{"formula": "(0 1 0)-oriented NaSO2Br surface", "sg": "P2_1/m", "case": "11.0-Å-thick slab", "xc": "HSE06", "ionisation energy [eV]": 6.9}
{"formula": "(0 1 0)-oriented GaAlNSb surface", "sg": "Cc", "case": "11.2-Å-thick slab", "xc": "HSE06", "ionisation energy [eV]": 4.8}
{"formula": "Cd2SeTe", "sg": "Pmn21", "case": "(100) surface, 8.9 Å film", "xc": "r2SCAN+rVV10", "ionisation energy [eV]": 5.8}
{"formula": "(0 0 1)-oriented SnGe2 surface", "sg": "I4_1/amd", "case": "9.0 Å film with H-terminated surfaces", "xc": "r2SCAN+D3(BJ)+SOC", "ionisation energy [eV]": 4.7}
{"formula": "SnPtS2Se2", "case": "neutral S-on-Se antisite defect (next to 1 Pt and 2 Sn) in a sheet, 36 atoms per supercell", "xc": "r2SCAN+D3(BJ)-ATM", "remark": "doubtful", "ionisation energy [eV]": 5.8}
{"formula": "(0 1 0)-oriented SrBiO2Br surface", "sg": "P2_1/m", "case": "8.5-Å-thick slab", "xc": "PBEsol+D3(BJ)", "ionisation energy [eV]": 5.8}
{"formula": "(1 1 0)-oriented Ba2CdAsBi surface", "sg": "Cmc2_1", "case": "4.6-Å-thick slab", "xc": "r2SCAN", "ionisation energy [eV]": 2.9}
{"formula": "(0 1 0)-oriented Cd3ZnS3Se surface", "sg": "Cm", "case": "10.2-Å-thick slab", "xc": "PBEsol", "ionisation energy [eV]": 5.9}